DFT results

## PdNi3Si4 in Pm, monoclinic, v_{Si}[0] (site 2 of 4), 32-atom cell, from the pure elements
DFT (r2SCAN) results
formation energy E_f: 1.41 eV